Calculated properties

wurtzite AlN [P63mc], P on N's site, charge +1, 1 unpaired electron, no free-carrier scattering, averaged over directions | HSE06 (partly with r2SCAN force constants) + T-matrix and Boltzmann transport (remark: the same calculation in r2SCAN missed its lab check on dopants that give free carriers; the defect's scattering is probably a little low; leaves out scattering by the defect's spin or reorientation) | κ_ph (T = 300 K, n_def = 1 × 10¹⁷ cm⁻³) 339 W/(m·K) | lattice component of the thermal conductivity at 300 K with 1 × 10¹⁸ defects per cm³ 326 W/(m·K) | lattice thermal conductivity at 300 K for a defect concentration of 1 × 10¹⁹ cm⁻³ 257 W/(m·K) | κ_L at 300 K with 1 × 10²⁰ defects/cm³ 125 W/(m·K) | phonon heat conductivity for 1 × 10²¹ defects per cubic centimeter at 300 K 43.1 W/(m·K)
BN [F-43m], Ru on B's site, charge +1, no free-carrier scattering, 1e20 defects/cm³ | HSE06 (partly with r2SCAN force constants) + T-matrix and Boltzmann transport (remark: the same calculation in r2SCAN missed its lab check on dopants that give free carriers; the defect's scattering is probably a little low; from a small supercell, whose images affect the defect strongly) | phonon thermal conductivity at 300 K with defect-induced force-constant changes but no mass difference 477 W/(m·K)